* half-Heusler FeTiTe, holes: r2SCAN + spin-orbit coupling (remark: The undoped crystal's own electrons and holes change the coefficient by 10 μV/K or more up to 10¹⁸ per cm³ at 900 K, and the second set's often at heavier doping and lower temperature too. Those values hang on the gap, and on giving electrons and holes the same relaxation time. r2SCAN usually makes a gap too narrow) Seebeck coefficient S at T = 600 K and doping concentration 1e+18 cm⁻³ 792 μV K⁻¹, Seebeck coefficient S at T = 600 K and doping concentration 1e+19 cm⁻³ 594 μV K⁻¹, Seebeck coefficient S at T = 600 K and doping concentration 1e+20 cm⁻³ 396 μV K⁻¹, Seebeck coefficient S at T = 600 K and doping concentration 1e+21 cm⁻³ 208 μV K⁻¹
* SrLaAsS (space group R3m, #160): r2SCAN+rVV10 and r2SCAN main Raman peak position 171 cm-1, percent area of the most intense Raman band 82, differential Raman cross section per unit volume of the strongest line 5700 ×10⁻⁹ per cm per sr, Raman scattering efficiency dS/dΩ summed over all modes 7000 ×10⁻⁹ per cm per sr, average electronic dielectric constant 7.63
* Ca3Ga2Si3O12 (space group Ia-3d): r²SCAN pressure derivative of the highest mode frequency 4.9 cm-1/GPa, Grüneisen parameter of the highest-frequency mode 0.81, minimum mode Grüneisen parameter γ_min (ω ≥ 50 cm-1) 0.5, B_0 164 GPa
* Na2[B(OH)4]Cl (space group P4/nmm), electrons: r2SCAN + spin-orbit coupling peak relaxation-time-normalized power factor at 300 K 2.9 ×10¹⁰ W/(m K² s), peak relaxation-time-normalized power factor at 600 K 8.1 ×10¹⁰ W/(m K² s), peak relaxation-time-normalized power factor at 900 K 15 ×10¹⁰ W/(m K² s)